DFT results

1. SrAgAl2 [Cmcm]: r2SCAN meta-GGA (remark: metallic, and in good metals electrons carry most of the heat) B/G 1.61, longitudinal sound velocity 4.45 km s⁻¹, speed of sound (transverse waves) 2.60 km s⁻¹, vm 2.88 km s⁻¹, TD 299 K, lower limit of lattice thermal conductivity 0.65 W/(m K)
2. Na₂Cd₂OsO₆ [C2/m, No. 12]: r2SCAN meta-GGA magnetic moment per atom 0.0 Bohr magnetons per atom
3. Ti₂Nb₄C₃As₃ [C2/c, No. 15]: r2SCAN meta-GGA DOS(EF) 0.25 per eV per atom
4. CaAgAl₄ [C2/m, No. 12]: r2SCAN meta-GGA minimum Ag–Al interatomic distance 2.54 Å, minimum Ca–Ag interatomic distance 3.09 Å
5. Rb₂ErTmSe₄ [P2/m, No. 10]: r²SCAN+rVV10 electron mass parallel to the b-axis 0.45 mₑ, effective electron mass at 2° to the a direction 0.46 mₑ, effective electron mass at 2° to the ab-plane normal 0.66 mₑ
6. Cs₂CuNbS₄ [Fddd, No. 70]: r²SCAN+rVV10 minimum Nb–S interatomic distance 2.29 Å, minimum Cu–S interatomic distance 2.32 Å, minimum Cs–S interatomic distance 3.57 Å
7. ordered RbYbSb₀.₅As₀.₅ [P4mm, No. 99]: r²SCAN+rVV10 number of electrons in occupied 4p states per Rb atom 6.0, mean energy of the filled rubidium 4p states measured from the valence band edge -13.30 eV, number of electrons in occupied 5d states per Yb atom 1.5, number of electrons in occupied 4f states per Yb atom 13.9, mean energy of the filled ytterbium 4f states measured from the valence band edge -0.07 eV, number of electrons in occupied 5s states per Sb atom 1.5
8. SrHfGeO₅ [C2/c, No. 15]: r2SCAN meta-GGA B/G 2.27, longitudinal sound velocity 5.34 km s⁻¹, speed of sound (transverse waves) 2.82 km s⁻¹, vm 3.15 km s⁻¹, TD 389 K, lower limit of lattice thermal conductivity 1.1 W/(m K)
9. Y₂MoO₄(SeO₃)₂ [P1̄, No. 2]: r2SCAN meta-GGA principal component of the electric field gradient at the molybdenum site 8.71 ×10²¹ V/m², quadrupole asymmetry parameter for molybdenum 0.50, magnitude of CQ(Mo) 4.64 MHz, highest zero-field quadrupole resonance frequency of the Mo nuclei 1.33 MHz
10. CaSc₂GaO [P4/mmm, No. 123]: r2SCAN meta-GGA L* 78, CIE a* -1, colour coordinate b* 6, colour coordinate C* (CIELAB) 6
11. Pd₂PtAu₂ [R3̄m, No. 166]: r2SCAN meta-GGA plasma frequency 5.16 eV, root-mean-square Fermi velocity 4.42 ×10⁵ m/s, electrical resistivity times electron MFP 9.42 ×10⁻¹⁶ Ω m², plasma frequency along the direction where it is lowest 3.81 eV, largest principal value of ωp 5.72 eV, product of bulk resistivity and mean free path (ρ0λ) along the optimal axis 7.68 ×10⁻¹⁶ Ω m²
12. ScVRh₂Sb₂ [Pmn2₁, No. 31]: r2SCAN meta-GGA electron effective mass along [001] 0.94 mₑ, effective mass of electrons along the crystallographic a axis 1.1 mₑ, electron mass parallel to the b-axis 5.7 mₑ